Crystal & Symmetry & System & Theory & Remark & Result \\
\hline
GaN & - & calcium–fluorine defect pair (Ca$_{Ga}$–F$_{i}$) & r2SCAN & Ca_Ga–F_i can rearrange into a lower defect; F_i can rearrange into a lower defect & binding energy for (Ca$_{Ga}$-F$_{i}$)$^{-}$ formed from Ca$_{Ga}^{-}$ + F$_{i}^{0}$ (positive = bound) 0.98 eV; binding energy for (Ca$_{Ga}$-F$_{i}$)$^{2-}$ formed from Ca$_{Ga}^{-}$ + F$_{i}^{-}$ (positive = bound) 0.26 eV \\
(001)-oriented Ag$_{2}$CdSnTe$_{4}$ surface & No. 121 & outermost layer half a plane of Ag, subsurface 2 Te, from the bulk band edges & HSE06 & - & ionization potential (IP) 5.09 eV \\
Ba$_{4}$Ag$_{4}$Si$_{2}$Te$_{9}$ & No. 55 & neutral silicon vacancy, Si-rich & r2SCAN+rVV10 & - & defect formation energy (no ionic relaxation) 3.19 eV \\
MgGa2V3O8 & C2/m & (100) surface, ending in V2O4 over Ga and, on the other side, ending in Ga over MgVO4 & r2SCAN & - & average surface formation energy 1.26 J m-2; average isotropic surface stress (positive = tensile) 1.1 N/m \\
(001)-oriented Ba$_{2}$SrWO$_{6}$ surface & No. 87 & outermost layer SrWO$_{4}$, subsurface O, from the bulk band edges & r2SCAN & - & conduction band minimum below the vacuum level 2.12 eV \\
TiO$_{2}$-B & - & oxygen vacancy, site 4i at 0.13 0 0.5 & r2SCAN with HSE06 band edges & further charges may be stable & (+/2+) thermodynamic transition level above the valence band edge 3.97 eV; (+/2+) thermodynamic transition level below the conduction band edge 0.41 eV \\
monoclinic ZrO$_{2}$ & - & carbon–niobium defect pair (C$_{O}$–Nb$_{Zr}$) & PBE0 & C_O–Nb_Zr(+7) may not be converged; C_O(+6) may not be converged & binding energy for (C$_{O}$-Nb$_{Zr}$)$^{7+}$ formed from C$_{O}^{6+}$ + Nb$_{Zr}^{+}$ (positive = bound) -0.80 eV \\
(001)-oriented ordered Ga$_{0.125}$Al$_{0.875}$N surface & No. 8 & outermost layer GaAlN$_{2}$, subsurface Al$_{2}$N$_{2}$, from the bulk band edges & HSE06 & - & conduction band minimum below the vacuum level 1.46 eV \\
Ti$_{3}$Te$_{4}$ & No. 12 & isolated Si solute atom & r2SCAN+rVV10 & it replaces Te & enthalpy of solution at saturation 1.57 eV; ΔV on adding the solute -10.6 Å³ per solute atom \\
diamond (C) & - & oxygen–carbon defect pair (O$_{C}$–C$_{i}$) & r2SCAN & - & binding energy for (O$_{C}$-C$_{i}$)$^{0}$ formed from O$_{C}^{0}$ + C$_{i}^{0}$ (positive = bound) 9.10 eV \\
CaAl2Si2-type BaMg2As2 & P-3m1 & (10-10) surface, ending in half a plane of Ba over MgAs, from the bulk band edges & HSE06 & - & conduction band minimum below the vacuum level 1.47 eV \\
ScRu2 & P63/mmc & (10-11) surface, ending in Ru over ScRu and, on the other side, ending in ScRu over Sc & r2SCAN & - & average surface formation energy 2.37 J m-2; average isotropic surface stress (positive = tensile) 2.7 N/m \\
(100)-oriented AlVO$_{3}$ surface & No. 2 & outermost layer O, subsurface O and AlV, from the bulk band edges & r2SCAN+U & - & ionization potential (IP) 4.87 eV \\
rhombohedral CuScO$_{2}$ & - & oxygen vacancy & r2SCAN with HSE06 band edges & further charges may be stable & number of unpaired electrons in the +2 charge state 0.00; number of unpaired electrons in the +1 charge state 1; number of unpaired electrons in the 0 charge state 0.00; number of unpaired electrons in the -2 charge state 0.00 \\
Sr$_{3}$ZnPdO$_{6}$ & No. 167 & nitrogen-for-oxygen substitution & r2SCAN with HSE06 band edges & - & emission FWHM at room temperature for hole capture in charge state -1 0.49 eV \\
NdAu2Ge2 (101) & I4/mmm & terminated by a half-occupied layer of Nd over Au & r2SCAN & - & γ$_{surf}$ 0.92 J m-2 \\
Ta3O6N & Cm & (010) surface, ending in Ta3O6N over Ta3O6N, from the bulk band edges & HSE06 & - & ionization potential (IP) 7.60 eV \\
beta-Mn$_{2}$V$_{2}$O$_{7}$ & - & Vac$_{Mn}$ migration, ion charge: 2, path: the easiest & r2SCAN+U on a learned potential's paths & - & E$_{mig}$ 0.98 eV \\
(10$\bar{2}$)-oriented C$_{14}$H$_{20}$CuN$_{4}$O$_{12}$Zn surface & No. 2 & outermost layer half a plane of H$_{4}$O$_{2}$, subsurface HO & r2SCAN+rVV10 & - & m$_{loc}$ of the uppermost Cu sites 0.62 Bohr magnetons \\
(0001)-oriented CoPdSb$_{2}$ surface & No. 164 & outermost layer Sb, subsurface Co and, on the other side, outermost layer Pd, subsurface Sb & r2SCAN & - & average surface formation energy 1.16 J m-2; average isotropic surface stress (positive = tensile) 0.6 N/m \\
VO$_{2}$(R) & - & (101)-oriented surface, outermost layer O, subsurface V & r2SCAN & - & γ$_{surf}$ 0.96 J m-2 \\
(010)-oriented NaLaNiWO$_{6}$ surface & No. 11 & outermost layer half a plane of O, subsurface NaLaNiWO$_{2}$ & r2SCAN+U & - & m$_{loc}$ of the uppermost Ni sites 1.60 Bohr magnetons \\
RbBS$_{3}$ & No. 14 & chlorine-for-sulfur substitution, site 4e at 0.06 0.7 0.87, in the growth that favours it most & r2SCAN with HSE06 band edges & further charges may be stable & formation energy E$_{f}$ of the defect with charge +1 for a Fermi level at the top of the valence band 0.36 eV; formation energy E$_{f}$ of the defect with charge 0 for a Fermi level at the top of the valence band 1.91 eV; formation energy E$_{f}$ of the defect with charge -1 for a Fermi level at the top of the valence band 3.36 eV \\
tetragonal BiOCl & No. 129 & bismuth vacancy & HSE06 & - & (3−/+) thermodynamic transition level above the valence band edge 1.23 eV; (3−/+) thermodynamic transition level below the conduction band edge 2.35 eV \\